Calculated properties

Compound  Space group  Case  Functional  Remark  Result
4H-SiC  P63mc  H on C's site, site 2a at 0 0 0.19  r2SCAN with HSE06 band edges  further charges may be stable  0–0 transition energy for hole capture starting from charge state 0 2.03 eV; lattice relaxation energy for hole capture by the 0 charge state 0.45 eV; average phonon energy for hole capture in charge state 0 76 meV; Huang–Rhys factor S (lower bound, hole capture, q = 0) 5.9; classical barrier for nonradiative hole capture in charge state 0 1.40 eV; emission peak energy for radiative hole capture in charge state 0 1.58 eV
W3Te2Se4  P-6m2  Se vacancy, site 2g at 0 0 0.25  r2SCAN+rVV10 with HSE06 band edges  further charges may be stable  acceptor ionization energy (0/−) 0.82 eV; (0/−) acceptor level below the conduction band 0.27 eV; (−/2−) double acceptor level above the valence band 1.05 eV; (−/2−) double acceptor level below the conduction band 0.04 eV
calcium aluminum nitride Ca3AlN3  P2_1/c  N vacancy, site 4e at 0.34 0.07 0.68  r2SCAN with HSE06 band edges  -  0–0 transition energy for electron capture starting from charge state +2 2.34 eV; Franck–Condon relaxation energy on electron trapping by the +2 charge state 0.60 eV; ⟨ħω⟩ (e⁻ capture, initial q = +2) 55 meV; lower-bound estimate of the Huang–Rhys parameter S for electron trapping in charge state +2 11.0; classical barrier for electron capture by multiphonon emission at a center of charge +2 1.25 eV; photoluminescence peak energy for radiative recombination of a conduction-band electron with the defect in charge state +2 1.74 eV
InBa3Se4Br  I4/mcm  In vacancy, in the growth that favours it most  r2SCAN+rVV10 with HSE06 band edges  -  formation energy in the +3 charge state with the Fermi level at the valence band maximum -0.17 eV; formation energy in the +2 charge state with the Fermi level at the valence band maximum 0.50 eV; formation energy in the +1 charge state with the Fermi level at the valence band maximum 0.88 eV; formation energy in the 0 charge state with the Fermi level at the valence band maximum 2.26 eV; formation energy in the -1 charge state with the Fermi level at the valence band maximum 3.27 eV; formation energy in the -2 charge state with the Fermi level at the valence band maximum 4.96 eV
Ba(AsF6)F  P-1  self-trapped hole  r²SCAN  -  self-trapping energy 1.82 eV; Et − Ev 4.50 eV; strain energy of the distorted lattice 2.68 eV
ordered AgInSe1.5S0.5  C2  N-for-S substitution  r2SCAN+rVV10 with HSE06 band edges  -  acceptor ionization energy (0/−) 0.61 eV; (0/−) acceptor level below the conduction band 0.55 eV
NiAs-type ScTe  P63/mmc  dilute Cr solute  r2SCAN+rVV10  it replaces Sc  solution energy referenced to the solute chemical potential at saturation 1.36 eV; volume change -1.2 Å³ per solute atom; impurity magnetic moment 4.0 μ_B
calcium manganese vanadium oxide Ca2MnVO6  P2_1/m  (010) slab, 2 O termination above MnV, from the bulk band edges  r2SCAN+U  -  EA 5.5 eV
Sn3O4  P42/mbc  O vacancy, site 8g at 0.33 0.83 0.25  r2SCAN with HSE06 band edges  -  (−/2−) double acceptor level above the valence band 2.26 eV; (−/2−) double acceptor level below the conduction band 0.10 eV
TiSrSiO5  C2/c  P-for-Si substitution, in the growth that favours it most  r2SCAN with HSE06 band edges  further charges may be stable  formation energy in the +1 charge state with the Fermi level at the valence band maximum -3.37 eV
spinel MgY2S4  -  S vacancy  DD-RSH-CAM  further charges may be stable  (2+/+) double donor level above the valence band 2.71 eV; (2+/+) double donor level below the conduction band 0.75 eV; (+/0) donor level above the valence band 3.18 eV; donor ionization energy (+/0) 0.27 eV
β-Si3N4  P63/m  Ga on Si's site  DD-RSH-CAM  further charges may be stable  acceptor ionization energy (0/−) 1.46 eV; (0/−) acceptor level below the conduction band 5.46 eV